Relaxed structures from a DFT study of Cl substituting for Ni at the coincidence interface of Si-terminated NiSi2(111) with N-terminated TiN(111)

They can include metastable forms and reference structures, such as a clean host or a free molecule. Learned potentials proposed many of the starting structures, and made any amorphous part.

A periodic cell (ClN48Ni35Si72Ti36), relaxed in r2SCAN with the first 45 atoms held:
192
Lattice="9.52 3.2978 0 -7.616 6.5957 0 -0.0159 -0.3525 24.9285" pbc="T T T"
Ti 0.306 1.656 19.233
Ti 2.287 3.661 19.218
Ti -0.454 4.377 19.205
Ti -3.348 4.911 19.335
Ti -6.318 5.461 19.349
Ti 3.211 0.944 19.36
Ti -2.504 2.222 19.355
Ti 8.033 2.756 19.421
Ti 5.094 3.204 19.421
Ti 4.212 5.913 19.357
Ti 1.45 6.527 19.365
Ti -1.447 7.036 19.392
N 1.895 2.041 20.399
N -0.888 2.814 20.391
N 1.159 4.834 20.39
N 4.813 1.485 20.456
N 6.697 3.858 20.46
N -1.688 5.34 20.525
N 0.177 7.631 20.457
N 0.099 0.089 20.561
N -3.789 3.319 20.61
N 3.753 4.257 20.557
N -4.71 5.871 20.609
N 3.059 7.093 20.62
Si -4.98 4.329 21.495
Si 1.004 1.163 21.707
Si -1.187 4.036 21.697
Si 2.369 4.491 21.696
Si 6.536 4.207 22.139
Si 0.58 7.601 22.135
Si -3.011 7.752 22.138
Ni -3.132 3.182 22.677
Ni -4.908 6.486 22.681
Ni 2.627 6.594 22.68
Ni 0.74 3.223 22.897
Ni 8.427 3.162 22.915
Ni 4.562 3.312 22.918
Ni -1.251 6.493 22.939
Si -1.142 2.089 23.432
Si 2.664 2.154 23.442
Si 0.696 5.419 23.445
Si 6.453 2.124 23.494
Si -3.08 5.336 23.52
Si 4.481 5.473 23.521
Si 2.723 8.744 23.526
Si -3.071 3.575 0.05
Si -4.913 6.854 0.054
Si 2.68 6.928 0.056
Si 0.779 3.578 0.176
Si 4.547 3.634 0.191
Si 8.432 3.597 0.189
Si -1.146 6.843 0.202
Ni 2.694 2.431 0.91
Ni -1.171 2.504 0.898
Ni 6.474 2.493 0.894
Ni -3.043 5.752 0.936
Ni 0.811 5.809 0.89
Ni 4.56 5.832 0.946
Ni 2.707 9.099 0.954
Si 2.678 4.665 1.64
Si 0.762 1.41 1.674
Si -4.934 4.708 1.69
Si -1.112 4.692 1.653
Si 6.469 4.698 1.659
Si -3.028 7.958 1.69
Si 0.78 7.996 1.652
Si -1.135 2.504 3.224
Si 2.7 2.471 3.238
Si 6.482 2.502 3.233
Si -3.022 5.794 3.235
Si 0.796 5.793 3.208
Si 4.595 5.826 3.237
Si 2.687 9.114 3.249
Ni 2.697 4.67 3.948
Ni 0.762 1.429 4.011
Ni -4.916 4.745 3.988
Ni -1.097 4.707 3.967
Ni 6.49 4.704 3.981
Ni -3.013 7.97 4.043
Ni 0.759 7.989 3.964
Si -3.014 3.61 4.727
Si 2.703 6.902 4.659
Si 0.784 3.61 4.792
Si 4.617 3.601 4.765
Si 8.388 3.604 4.761
Si -4.97 6.931 4.828
Si -1.11 6.862 4.819
Si 2.734 4.701 6.27
Si -4.918 4.779 6.288
Si 0.792 7.961 6.282
Si -1.117 4.638 6.352
Si 6.565 4.727 6.382
Si -3.015 7.987 6.373
Si 0.685 1.477 6.45
Ni 2.774 6.924 6.885
Ni 8.382 3.503 7.02
Ni -3.062 3.645 6.968
Ni 4.629 3.599 7.047
Ni 0.841 3.709 7.085
Ni -4.965 6.955 7.15
Ni -1.093 6.841 7.155
Si 4.591 5.783 7.783
Si 0.904 5.883 7.787
Si 6.463 2.48 7.866
Si 2.747 2.57 7.914
Si -3.063 5.802 7.853
Si 2.662 9.043 7.875
Ni -1.161 2.45 8.348
Si -3.113 3.616 9.202
Si 2.573 6.735 9.245
Si 0.722 3.475 9.303
Si 8.259 3.537 9.319
Si 4.562 3.559 9.502
Si -1.405 6.846 9.472
Si -5.245 7.077 9.539
Ni 6.413 2.333 10.136
Ni 4.547 5.756 10.062
Ni -3.324 5.888 10.103
Ni 0.358 1.505 10.243
Ni 2.625 2.703 10.228
Ni 2.343 8.81 10.19
Si -5.078 4.661 10.446
Cl -0.076 5.29 10.579
Si -1.627 2.499 10.712
Si 4.476 1.462 11.217
Si 6.427 4.128 11.422
Si 0.463 8.167 11.377
Si -2.731 4.402 11.881
Si 2.311 3.753 12.222
Si 4.239 6.03 12.231
Si -6.259 5.437 12.335
Si 0.37 1.609 12.361
N 4.734 1.546 12.997
N 0.17 7.653 13.016
N -3.779 3.31 13.051
N 6.68 3.822 13.136
N 3.785 4.464 13.06
N -1.886 5.276 13.132
N 3.058 7.122 13.118
N 0.217 -0.013 13.159
N 1.885 2.214 13.159
N 1.164 4.774 13.17
N -4.831 5.962 13.25
N -0.782 2.55 13.304
Ti -0.236 5.934 14.078
Ti 6.387 2.076 14.21
Ti -3.123 6.52 14.191
Ti -1.277 0.966 14.388
Ti 3.623 2.644 14.35
Ti -2.1 3.694 14.408
Ti 5.476 4.825 14.387
Ti 1.602 8.172 14.41
Ti 1.723 0.522 14.532
Ti 0.687 3.275 14.465
Ti -4.955 4.36 14.508
Ti 2.591 5.475 14.46
N -1.494 7.05 15.47
N 3.318 1.02 15.593
N 0.375 1.567 15.648
N -2.489 2.089 15.614
N 7.976 2.652 15.59
N 5.163 3.195 15.569
N 2.331 3.777 15.608
N -0.561 4.365 15.566
N -3.379 4.875 15.603
N 4.209 5.971 15.628
N 1.31 6.547 15.569
N -6.281 5.437 15.653
Ti 4.839 1.56 16.823
Ti 2.016 2.13 16.844
Ti -0.888 2.657 16.829
Ti 6.725 3.753 16.85
Ti 3.901 4.342 16.846
Ti 1.024 4.911 16.801
Ti -1.826 5.436 16.766
Ti 0.101 7.629 16.832
Ti 0.082 -0.087 16.871
Ti -3.758 3.199 16.866
Ti -4.644 5.97 16.861
Ti 2.958 7.097 16.873
N 0.713 3.237 17.994
N -2.144 3.807 18.045
N 1.658 0.47 18.065
N -1.247 1.03 18.085
N 6.431 2.118 18.136
N 3.61 2.625 18.081
N -4.987 4.33 18.111
N 5.467 4.85 18.117
N 2.639 5.421 18.059
N -0.208 6.019 18.063
N -3.054 6.528 18.094
N 1.653 8.188 18.112

A periodic cell (N48Ni36Si72Ti36), relaxed in r2SCAN with the first 45 atoms held:
192
Lattice="9.52 3.2978 0 -7.616 6.5957 0 -0.0159 -0.3525 24.9285" pbc="T T T"
Ti 0.306 1.656 19.233
Ti 2.287 3.661 19.218
Ti -0.454 4.377 19.205
Ti -3.348 4.911 19.335
Ti -6.318 5.461 19.349
Ti 3.211 0.944 19.36
Ti -2.504 2.222 19.355
Ti 8.033 2.756 19.421
Ti 5.094 3.204 19.421
Ti 4.212 5.913 19.357
Ti 1.45 6.527 19.365
Ti -1.447 7.036 19.392
N 1.895 2.041 20.399
N -0.888 2.814 20.391
N 1.159 4.834 20.39
N 4.813 1.485 20.456
N 6.697 3.858 20.46
N -1.688 5.34 20.525
N 0.177 7.631 20.457
N 0.099 0.089 20.561
N -3.789 3.319 20.61
N 3.753 4.257 20.557
N -4.71 5.871 20.609
N 3.059 7.093 20.62
Si -4.98 4.329 21.495
Si 1.004 1.163 21.707
Si -1.187 4.036 21.697
Si 2.369 4.491 21.696
Si 6.536 4.207 22.139
Si 0.58 7.601 22.135
Si -3.011 7.752 22.138
Ni -3.132 3.182 22.677
Ni -4.908 6.486 22.681
Ni 2.627 6.594 22.68
Ni 0.74 3.223 22.897
Ni 8.427 3.162 22.915
Ni 4.562 3.312 22.918
Ni -1.251 6.493 22.939
Si -1.142 2.089 23.432
Si 2.664 2.154 23.442
Si 0.696 5.419 23.445
Si 6.453 2.124 23.494
Si -3.08 5.336 23.52
Si 4.481 5.473 23.521
Si 2.723 8.744 23.526
Si -3.091 3.554 0.055
Si -4.932 6.834 0.06
Si 2.661 6.902 0.058
Si 0.755 3.557 0.18
Si 4.53 3.612 0.196
Si 8.415 3.568 0.192
Si -1.179 6.812 0.209
Ni 2.669 2.414 0.913
Ni -1.194 2.475 0.904
Ni 6.457 2.462 0.902
Ni 0.785 5.785 0.901
Ni -3.084 5.719 0.961
Ni 4.539 5.807 0.955
Ni 2.689 9.062 0.955
Si 0.738 1.372 1.668
Si 2.654 4.643 1.652
Si -4.973 4.669 1.737
Si -1.141 4.664 1.659
Si 6.443 4.667 1.671
Si -3.056 7.931 1.694
Si 0.759 7.967 1.673
Si 2.657 2.43 3.246
Si 6.449 2.447 3.248
Si -1.174 2.453 3.234
Si 0.755 5.749 3.226
Si -3.088 5.738 3.269
Si 4.555 5.776 3.259
Si 2.642 9.051 3.26
Ni 0.723 1.36 3.991
Ni 2.662 4.631 3.962
Ni 6.454 4.647 3.995
Ni -1.147 4.657 3.974
Ni -3.063 7.926 4.037
Ni 0.73 7.937 3.997
Ni -4.995 4.672 4.066
Si -3.058 3.552 4.745
Si 0.74 3.546 4.761
Si 4.574 3.55 4.783
Si 8.351 3.551 4.786
Si -1.161 6.816 4.822
Si 2.63 6.828 4.779
Si -5.015 6.879 4.842
Si 2.664 4.622 6.301
Si 0.708 7.89 6.342
Si 0.631 1.389 6.431
Si -1.167 4.574 6.379
Si -5.03 4.69 6.375
Si 6.515 4.667 6.405
Si -3.079 7.929 6.38
Ni 8.325 3.444 7.049
Ni -3.136 3.591 6.974
Ni 0.782 3.581 7.01
Ni 4.577 3.528 7.063
Ni -1.179 6.787 7.132
Ni 2.618 6.796 7.066
Ni -5.032 6.898 7.154
Si 4.538 5.709 7.827
Si 6.427 2.396 7.901
Si 2.654 2.522 7.934
Si 0.704 5.71 7.925
Si -3.11 5.778 7.872
Si 2.601 8.995 7.889
Ni -1.179 2.425 8.324
Si -3.084 3.584 9.192
Si 0.67 3.576 9.309
Si 8.275 3.511 9.385
Si 2.572 6.721 9.436
Si 4.596 3.548 9.511
Si -1.207 6.738 9.624
Si -5.167 7.076 9.555
Ni 6.447 2.363 10.137
Ni 4.612 5.745 10.1
Ni -3.231 5.874 10.131
Ni 0.403 1.534 10.216
Ni 2.653 2.704 10.226
Ni 0.728 5.672 10.182
Ni 2.49 8.907 10.174
Si -5.011 4.656 10.438
Si -1.535 2.563 10.705
Si 4.553 1.477 11.211
Si 0.493 7.75 11.236
Si 6.463 4.179 11.398
Si -2.652 4.421 11.867
Si 2.304 3.792 12.197
Si 4.273 6.039 12.245
Si 0.387 1.615 12.339
Si -6.229 5.467 12.333
N 4.748 1.556 13
N 0.194 7.646 13.006
N 0.232 0 13.147
N 1.895 2.237 13.141
N -3.748 3.323 13.057
N 6.688 3.839 13.116
N 3.785 4.478 13.053
N 1.149 4.804 13.129
N -1.862 5.294 13.14
N 3.084 7.14 13.102
N -0.771 2.556 13.288
N -4.808 5.978 13.251
Ti -0.223 5.943 14.059
Ti 6.41 2.085 14.183
Ti -3.111 6.534 14.197
Ti 3.627 2.659 14.333
Ti -1.267 0.97 14.368
Ti 0.691 3.282 14.448
Ti -2.096 3.699 14.406
Ti 5.49 4.831 14.383
Ti 1.601 8.176 14.376
Ti 1.73 0.533 14.526
Ti -4.942 4.37 14.504
Ti 2.599 5.485 14.453
N -1.485 7.061 15.463
N 3.325 1.031 15.588
N 0.381 1.577 15.639
N -2.479 2.093 15.608
N 7.985 2.658 15.575
N 5.171 3.199 15.557
N 2.334 3.787 15.596
N -0.553 4.369 15.562
N -3.37 4.882 15.603
N -6.274 5.445 15.644
N 4.216 5.979 15.623
N 1.32 6.556 15.561
Ti 4.844 1.568 16.819
Ti 2.022 2.139 16.836
Ti -0.881 2.658 16.826
Ti 6.731 3.759 16.843
Ti 3.904 4.349 16.837
Ti 1.028 4.915 16.796
Ti -1.817 5.442 16.767
Ti 0.106 7.634 16.82
Ti 0.087 -0.084 16.863
Ti -3.753 3.205 16.863
Ti -4.635 5.976 16.86
Ti 2.964 7.107 16.869
N 0.716 3.24 17.991
N -2.141 3.808 18.042
N 1.661 0.474 18.06
N -1.244 1.031 18.082
N 6.435 2.122 18.132
N 3.612 2.63 18.077
N -4.984 4.333 18.109
N 5.47 4.853 18.113
N 2.642 5.426 18.055
N -0.203 6.022 18.061
N -3.05 6.532 18.093
N 1.656 8.192 18.108

A periodic cell (ClN48Ni35Si72Ti36), relaxed in r2SCAN with the first 45 atoms held:
192
Lattice="9.52 3.2978 0 -7.616 6.5957 0 -0.0159 -0.3525 24.9285" pbc="T T T"
Ti 0.306 1.656 19.233
Ti 2.287 3.661 19.218
Ti -0.454 4.377 19.205
Ti -3.348 4.911 19.335
Ti -6.318 5.461 19.349
Ti 3.211 0.944 19.36
Ti -2.504 2.222 19.355
Ti 8.033 2.756 19.421
Ti 5.094 3.204 19.421
Ti 4.212 5.913 19.357
Ti 1.45 6.527 19.365
Ti -1.447 7.036 19.392
N 1.895 2.041 20.399
N -0.888 2.814 20.391
N 1.159 4.834 20.39
N 4.813 1.485 20.456
N 6.697 3.858 20.46
N -1.688 5.34 20.525
N 0.177 7.631 20.457
N 0.099 0.089 20.561
N -3.789 3.319 20.61
N 3.753 4.257 20.557
N -4.71 5.871 20.609
N 3.059 7.093 20.62
Si -4.98 4.329 21.495
Si 1.004 1.163 21.707
Si -1.187 4.036 21.697
Si 2.369 4.491 21.696
Si 6.536 4.207 22.139
Si 0.58 7.601 22.135
Si -3.011 7.752 22.138
Ni -3.132 3.182 22.677
Ni -4.908 6.486 22.681
Ni 2.627 6.594 22.68
Ni 0.74 3.223 22.897
Ni 8.427 3.162 22.915
Ni 4.562 3.312 22.918
Ni -1.251 6.493 22.939
Si -1.142 2.089 23.432
Si 2.664 2.154 23.442
Si 0.696 5.419 23.445
Si 6.453 2.124 23.494
Si -3.08 5.336 23.52
Si 4.481 5.473 23.521
Si 2.723 8.744 23.526
Si -4.916 6.868 0.049
Si -3.077 3.581 0.05
Si 2.68 6.935 0.053
Si 0.767 3.596 0.17
Si 4.543 3.646 0.19
Si 8.435 3.6 0.184
Si -1.161 6.847 0.202
Ni -1.173 2.506 0.882
Ni 2.675 2.457 0.894
Ni 6.475 2.501 0.885
Ni -3.063 5.757 0.947
Ni 0.805 5.824 0.888
Ni 4.555 5.841 0.949
Ni 2.719 9.106 0.941
Si -1.12 4.697 1.628
Si 2.671 4.685 1.641
Si 0.789 8.013 1.637
Si 0.757 1.415 1.659
Si -4.948 4.709 1.717
Si 6.465 4.709 1.652
Si -3.045 7.98 1.655
Si -1.142 2.516 3.207
Si 2.67 2.509 3.221
Si 6.484 2.521 3.217
Si -3.056 5.811 3.244
Si 0.79 5.818 3.204
Si 4.586 5.843 3.247
Si 2.689 9.128 3.238
Ni -1.112 4.715 3.924
Ni 0.782 8.021 3.937
Ni 0.751 1.436 3.984
Ni -4.951 4.741 4.038
Ni 2.69 4.706 3.95
Ni 6.489 4.719 3.967
Ni -3.045 8.02 3.968
Si -3.014 3.625 4.717
Si -1.128 6.899 4.696
Si 2.672 6.912 4.749
Si 0.77 3.628 4.755
Si 4.609 3.63 4.755
Si 8.381 3.623 4.761
Si -4.972 6.955 4.802
Si -1.112 4.678 6.316
Si 2.712 4.737 6.286
Si -4.967 4.784 6.346
Si 0.771 7.993 6.262
Si -3.049 8.062 6.303
Si 0.656 1.501 6.428
Si 6.575 4.771 6.365
Ni -3.057 3.681 6.941
Ni -1.139 6.921 6.929
Ni 8.359 3.525 7.03
Ni 0.84 3.708 7.014
Ni 4.638 3.671 7.034
Ni 2.671 6.912 7.034
Ni -4.969 7.007 7.093
Si 4.582 5.843 7.816
Si 0.743 5.865 7.848
Si 6.46 2.497 7.859
Si 2.73 2.659 7.883
Si 2.619 9.083 7.856
Si -3.076 5.847 7.952
Ni -1.081 2.484 8.289
Si -2.999 3.587 9.151
Si -1.244 6.94 9.243
Si 0.804 3.695 9.342
Si 8.311 3.61 9.367
Si 4.597 3.769 9.433
Si -5.313 7.192 9.354
Si 2.507 6.816 9.5
Ni 6.425 2.46 10.148
Ni 0.503 5.853 10.094
Ni 4.628 5.983 10.096
Ni 0.404 1.64 10.205
Ni 2.776 2.667 10.193
Si -4.787 4.962 10.187
Ni 2.579 9.016 10.177
Si -1.425 2.797 10.77
Cl -3.133 6.011 11.21
Si 4.586 1.798 11.334
Si 0.432 7.776 11.287
Si 6.573 4.302 11.434
Si -0.45 4.861 11.869
Si 2.348 3.655 12.162
Si 0.394 1.565 12.339
Si -6.239 5.453 12.316
Si 4.287 6.002 12.254
N 1.028 4.668 12.932
N 3.73 4.438 13.045
N 4.774 1.619 13.076
N 6.7 3.835 13.131
N 3.071 7.128 13.06
N 0.184 7.673 13.065
N 0.222 -0.02 13.161
N 1.897 2.184 13.169
N -1.592 5.296 13.176
N -0.772 2.527 13.275
N -3.852 3.16 13.252
N -4.841 5.944 13.298
Ti 6.437 2.09 14.206
Ti -2.172 3.707 14.232
Ti -3.057 6.476 14.15
Ti -0.195 6.025 14.339
Ti -1.278 0.979 14.399
Ti 3.61 2.638 14.392
Ti 5.464 4.803 14.401
Ti 2.576 5.474 14.426
Ti 1.629 8.184 14.399
Ti 1.732 0.509 14.524
Ti 0.676 3.24 14.49
Ti -4.948 4.34 14.488
N -1.498 7.068 15.512
N 3.332 1.003 15.594
N 0.377 1.566 15.644
N -2.487 2.106 15.591
N 7.986 2.661 15.598
N 5.16 3.183 15.591
N 2.315 3.782 15.592
N -0.568 4.335 15.589
N -3.358 4.869 15.56
N 4.173 5.96 15.636
N 1.351 6.561 15.616
N -6.275 5.435 15.66
Ti 4.854 1.553 16.834
Ti 2.007 2.131 16.845
Ti -0.892 2.66 16.83
Ti -3.748 3.202 16.844
Ti 1.052 4.907 16.822
Ti -1.826 5.415 16.771
Ti 0.107 7.635 16.84
Ti 0.085 -0.073 16.876
Ti 6.711 3.758 16.87
Ti 3.879 4.331 16.85
Ti -4.637 5.961 16.852
Ti 2.931 7.099 16.874
N 0.712 3.235 17.995
N -2.152 3.802 18.043
N 1.663 0.469 18.065
N -1.252 1.036 18.085
N 6.433 2.119 18.146
N 3.611 2.619 18.081
N -4.989 4.327 18.104
N 5.461 4.851 18.113
N 2.643 5.425 18.069
N -0.204 6.018 18.064
N -3.051 6.519 18.097
N 1.657 8.195 18.119

A periodic cell (N48Ni36Si72Ti36), relaxed in r2SCAN with the first 45 atoms held:
192
Lattice="9.52 3.2978 0 -7.616 6.5957 0 -0.0159 -0.3525 24.9285" pbc="T T T"
Ti 0.306 1.656 19.233
Ti 2.287 3.661 19.218
Ti -0.454 4.377 19.205
Ti -3.348 4.911 19.335
Ti -6.318 5.461 19.349
Ti 3.211 0.944 19.36
Ti -2.504 2.222 19.355
Ti 8.033 2.756 19.421
Ti 5.094 3.204 19.421
Ti 4.212 5.913 19.357
Ti 1.45 6.527 19.365
Ti -1.447 7.036 19.392
N 1.895 2.041 20.399
N -0.888 2.814 20.391
N 1.159 4.834 20.39
N 4.813 1.485 20.456
N 6.697 3.858 20.46
N -1.688 5.34 20.525
N 0.177 7.631 20.457
N 0.099 0.089 20.561
N -3.789 3.319 20.61
N 3.753 4.257 20.557
N -4.71 5.871 20.609
N 3.059 7.093 20.62
Si -4.98 4.329 21.495
Si 1.004 1.163 21.707
Si -1.187 4.036 21.697
Si 2.369 4.491 21.696
Si 6.536 4.207 22.139
Si 0.58 7.601 22.135
Si -3.011 7.752 22.138
Ni -3.132 3.182 22.677
Ni -4.908 6.486 22.681
Ni 2.627 6.594 22.68
Ni 0.74 3.223 22.897
Ni 8.427 3.162 22.915
Ni 4.562 3.312 22.918
Ni -1.251 6.493 22.939
Si -1.142 2.089 23.432
Si 2.664 2.154 23.442
Si 0.696 5.419 23.445
Si 6.453 2.124 23.494
Si -3.08 5.336 23.52
Si 4.481 5.473 23.521
Si 2.723 8.744 23.526
Si -3.07 3.576 0.056
Si -4.911 6.857 0.059
Si 2.681 6.926 0.061
Si 0.778 3.587 0.179
Si 4.553 3.639 0.197
Si 8.442 3.595 0.193
Si -1.152 6.84 0.209
Ni 2.691 2.445 0.908
Ni -1.165 2.506 0.901
Ni 6.484 2.493 0.903
Ni 0.807 5.813 0.91
Ni -3.054 5.748 0.958
Ni 4.564 5.836 0.955
Ni 2.721 9.093 0.958
Si 0.767 1.406 1.668
Si -4.937 4.701 1.738
Si -1.115 4.693 1.668
Si 2.682 4.674 1.653
Si 6.473 4.702 1.668
Si -3.03 7.965 1.683
Si 0.793 8.001 1.67
Si -1.123 2.507 3.234
Si 2.7 2.486 3.24
Si 6.502 2.502 3.246
Si 0.801 5.799 3.236
Si -3.034 5.79 3.267
Si 4.607 5.831 3.26
Si 2.702 9.105 3.263
Ni 0.776 1.418 3.993
Ni -1.102 4.704 3.991
Ni 2.715 4.687 3.964
Ni 6.508 4.707 3.988
Ni -3.016 7.988 4.016
Ni 0.792 7.997 3.991
Ni -4.927 4.726 4.066
Si -3.005 3.602 4.783
Si 0.798 3.606 4.769
Si 4.632 3.61 4.778
Si 8.405 3.613 4.782
Si -4.958 6.937 4.838
Si -1.106 6.882 4.79
Si 2.696 6.889 4.774
Si 2.753 4.709 6.31
Si 0.795 7.975 6.332
Si 0.705 1.475 6.446
Si -1.091 4.643 6.402
Si -4.936 4.757 6.379
Si 6.592 4.752 6.402
Si -3.013 8.018 6.356
Ni 8.4 3.531 7.044
Ni -3.051 3.653 7.033
Ni 0.878 3.674 7.017
Ni 4.665 3.614 7.054
Ni -1.111 6.889 7.072
Ni 2.717 6.885 7.055
Ni -4.95 6.97 7.145
Si -3.02 5.843 7.826
Si 6.511 2.485 7.9
Si 2.746 2.598 7.917
Si 0.789 5.826 7.88
Si 4.622 5.793 7.869
Si 2.671 9.075 7.896
Ni -1.044 2.523 8.333
Si -2.948 3.731 9.308
Si 0.8 3.693 9.338
Si 8.364 3.648 9.38
Si 2.63 6.819 9.443
Si 4.686 3.638 9.486
Si -1.186 6.943 9.514
Si -5.123 7.13 9.542
Ni -3.176 6.032 10.031
Ni 0.664 5.843 10.133
Ni 4.668 5.807 10.13
Ni 0.51 1.61 10.213
Ni 6.553 2.517 10.151
Ni 2.766 2.755 10.189
Ni 2.557 8.989 10.184
Si -4.889 4.727 10.499
Si -1.34 2.764 10.779
Si 4.636 1.559 11.184
Si 0.538 7.83 11.276
Si 6.54 4.37 11.412
Si -0.49 4.864 11.816
Si 2.344 3.684 12.17
Si 0.413 1.557 12.338
Si -6.212 5.442 12.325
Si 4.297 6.019 12.273
N 1.005 4.689 12.933
N 4.783 1.571 12.982
N 0.203 7.672 13.046
N 6.689 3.853 13.117
N 3.727 4.445 13.064
N -1.672 5.34 13.05
N 3.066 7.124 13.096
N 0.241 -0.023 13.16
N 1.904 2.191 13.165
N -0.767 2.526 13.261
N -3.85 3.167 13.265
N -4.795 5.951 13.26
Ti -3.05 6.466 14.068
Ti 6.426 2.089 14.158
Ti -2.174 3.71 14.218
Ti 3.626 2.621 14.348
Ti -0.201 6.018 14.296
Ti -1.285 0.982 14.383
Ti 5.46 4.802 14.401
Ti 2.566 5.476 14.429
Ti 1.619 8.182 14.39
Ti 1.741 0.513 14.526
Ti 0.677 3.245 14.475
Ti -4.947 4.343 14.507
N -3.356 4.875 15.55
N -1.502 7.069 15.476
N 3.334 1.007 15.581
N 0.379 1.568 15.633
N -2.488 2.108 15.583
N 7.984 2.661 15.583
N 5.161 3.177 15.573
N 2.318 3.775 15.582
N -0.577 4.341 15.558
N 4.173 5.96 15.639
N 1.337 6.563 15.602
N -6.274 5.44 15.654
Ti 4.852 1.553 16.818
Ti 2.005 2.139 16.84
Ti -0.889 2.665 16.819
Ti -3.746 3.2 16.845
Ti 3.879 4.33 16.843
Ti 1.039 4.909 16.809
Ti -1.831 5.422 16.754
Ti -4.628 5.968 16.848
Ti 0.106 7.637 16.831
Ti 0.093 -0.071 16.868
Ti 6.711 3.755 16.86
Ti 2.928 7.103 16.868
N 0.711 3.237 17.992
N -2.15 3.805 18.037
N 1.664 0.471 18.062
N -1.25 1.038 18.077
N 6.433 2.12 18.14
N 3.612 2.619 18.075
N -4.99 4.328 18.1
N 5.461 4.85 18.11
N 2.639 5.425 18.062
N -0.207 6.019 18.057
N -3.048 6.521 18.094
N 1.654 8.197 18.116
